Computed values

crystal & system & theory & remark & result \\
\hline
gas-phase reaction HfF3Cl → HfF3 + Cl & - & ωB97M-V//PBE0-D3(BJ) & not checked against measurements & bond dissociation enthalpy (BDE) at 298 K 512.7 kJ/mol; G(products) − G(reactants) at 298 K and 1 bar 473 kJ/mol; G(products) − G(reactants) at 500 K and 1 bar 447 kJ/mol; G(products) − G(reactants) at 700 K and 1 bar 421 kJ/mol \\
gas-phase reaction LaCp2(NHMe) → LaCp2 + NHMe & - & ωB97M-V//PBE0-D3(BJ) & not checked against measurements & bond dissociation enthalpy (BDE) at 298 K 369.0 kJ/mol; G(products) − G(reactants) at 298 K and 1 bar 324 kJ/mol; G(products) − G(reactants) at 500 K and 1 bar 291 kJ/mol; G(products) − G(reactants) at 700 K and 1 bar 259 kJ/mol \\
the gas-phase reaction AlMeCl2(thf) → AlMeCl2 + THF & thf: tetrahydrofuran & CCSD(T)//PBE0-D3(BJ) & - & bond dissociation enthalpy (BDE) at 298 K 134.3 kJ/mol \\
gas-phase reaction MnCl → Mn + Cl & - & ωB97M-V//PBE0-D3(BJ) & - & bond dissociation enthalpy (BDE) at 298 K 327.8 kJ/mol; G(products) − G(reactants) at 298 K and 1 bar 302 kJ/mol; G(products) − G(reactants) at 500 K and 1 bar 285 kJ/mol; G(products) − G(reactants) at 700 K and 1 bar 267 kJ/mol \\
gas-phase reaction Cu(tfac)2 → Cu(tfac) + tfac & tfac: trifluoroacetylacetonato & r²SCAN-D4//PBE0-D3(BJ) & not checked against measurements & bond dissociation enthalpy (BDE) at 298 K 338.2 kJ/mol \\
gas-phase reaction SiI3 → SiI2 + I & - & CCSD(T)//PBE0-D3(BJ) & - & bond dissociation enthalpy (BDE) at 298 K 143.8 kJ/mol \\
gas-phase reaction TaF2Cl3 → TaF2Cl2 + Cl & - & r²SCAN-D4//PBE0-D3(BJ) & - & bond dissociation enthalpy (BDE) at 298 K 401.2 kJ/mol \\
gas-phase reaction WCl4(OH)2 → WCl3(OH)2 + Cl & - & ωB97M(2)//PBE0-D3(BJ) & - & bond dissociation enthalpy (BDE) at 298 K 224.7 kJ/mol \\
gas-phase reaction InF3(NCMe) → InF3 + MeCN & NCMe: acetonitrile & ωB97M-V//PBE0-D3(BJ) & this method missed its lab check & bond dissociation enthalpy (BDE) at 298 K 105.8 kJ/mol; G(products) − G(reactants) at 298 K and 1 bar 69 kJ/mol; G(products) − G(reactants) at 500 K and 1 bar 41 kJ/mol; G(products) − G(reactants) at 700 K and 1 bar 13 kJ/mol \\
the gas-phase reaction BiCl2(OiPr) → BiCl2 + OiPr & - & r²SCAN-D4//PBE0-D3(BJ) & not checked against measurements & bond dissociation enthalpy (BDE) at 298 K 249.0 kJ/mol \\
gas-phase reaction Sn(MeCp)2 → Sn(MeCp) + MeCp & - & PBE0-D3(BJ) & not checked against measurements & bond dissociation enthalpy (BDE) at 298 K 254.4 kJ/mol; reaction entropy ΔS$_r$ (298 K, 1 bar) 209 J/(mol K) \\
gas-phase reaction AlMe2(NCO) → AlMe2 + NCO & - & ωB97M(2)//PBE0-D3(BJ) & not checked against measurements & bond dissociation enthalpy (BDE) at 298 K 534.5 kJ/mol \\
gas-phase reaction GeH2(NH2Me) → GeH2 + MeNH2 & - & r²SCAN-D4//PBE0-D3(BJ) & not checked against measurements & bond dissociation enthalpy (BDE) at 298 K 121.6 kJ/mol \\
gas-phase reaction B(OSiMe3)3 → B(OSiMe3)2 + OSiMe3 & - & PBE0-D3(BJ) & not checked against measurements & bond dissociation enthalpy (BDE) at 298 K 606.5 kJ/mol; reaction entropy ΔS$_r$ (298 K, 1 bar) 223 J/(mol K) \\
gas-phase reaction Mo(nPr)Cl5 → MoCl5 + nPr & - & CCSD(T)//PBE0-D3(BJ) & - & bond dissociation enthalpy (BDE) at 298 K 88.2 kJ/mol \\
gas-phase reaction Ti(NMe2)4(SMe2) → Ti(NMe2)4 + Me2S & - & PBE0-D3(BJ) & not checked against measurements; a ligand is only loosely held & bond dissociation enthalpy (BDE) at 298 K 18.6 kJ/mol; reaction entropy ΔS$_r$ (298 K, 1 bar) 152 J/(mol K) \\